First-principles data

BiSc3O6 (R-3) was studied in r2SCAN0, where its calculated direct band gap equals 5.038 eV and its median of the optical transition energies equals 9.113 eV.
Within HSE03, CoRuCuAl2 (P4mm) (applied [001]–[100] shear of +3.6%) is found to have a calculated bandgap energy of 0.00 eV.
Rh3Co (Pm-3m) was studied in OFR2, where its total magnetic moment per atom equals 0.75 μ_B/atom.
Fe2Rh5Pt (I4/mmm) was studied in PBEsol+DMFT, where its maximum dynamically screened moment of a d shell in the paramagnetic state equals 2.540 μ_B and its largest instantaneous d-shell magnetic moment equals 2.822 μ_B.
In3S (Imm2) was studied in HSE06 hybrid DFT (remark: doubtful: it relaxed to a cell whose proportions differ from the given one's by over 8%), where its atomic volume equals 26.9 A^3/atom.
Within r2SCAN meta-GGA, KLiMnO2 (C2/m) (magnetic ordering: ferromagnetic) is found to have a total magnetic moment per atom of 1.00 μ_B/atom.
Rh5Ni3 (Cmmm) was studied in MACE-MPA-0 (machine-learned potential), where its bulk modulus equals 232 GPa.
Hf3ZrPd4Ge4 (Pm) (+0.5% (001) biaxial strain) was studied in AM05, where its calculated bandgap energy equals 0.00 eV.
Within GFN1-xTB (tight binding), Ga4Al3As7 (C2) (C2 site ordering, fraction of unlike pairs = 62%) is found to have a lowest zone-center optical phonon frequency (negative if imaginary) of 61.44 cm^-1.
Within HSE06+BSE, orthorhombic SiS2 (-4.5% (010) biaxial strain) is found to have an exciton binding energy (lowest direct state) of 1.164 eV, a reflectance (589 nm) of 13.62 % and an optical constant n at 589 nm of 2.170.
Within PET-OMat-S (machine-learned potential), SnGe5Se6 (P2/m) is found to have a bulk modulus of 54 GPa.
Ni3InSnS2 (R-3m) (+0.75% biaxial strain in the (0001) plane) was studied in DFT (PBEsol), where its atomic volume equals 15.7 A^3/atom.
Within r2SCAN meta-GGA, Ag8Co (I4/mmm) (remark: not the ground state) is found to have a total magnetic moment per atom of 0.22 μ_B/atom.
Within optPBE-vdW, C20H8N2S4 (P21) (at a pressure of 3 GPa) (remark: doubtful) is found to have a direction-averaged hole mass mh (harmonic mean) of 6.330 m_e.
wolframite-type GaTaO4 (P2/c) (+1% biaxial strain in the (001) plane) was studied in HSE06+BSE, where its index of refraction at 589 nm (excitons included) equals 2.263.
Cu3AuZn (C2/c) was studied in PET-OMat-S (machine-learned potential) (remark: without LO-TO splitting), where its top zone-centre optical mode equals 214 cm^-1.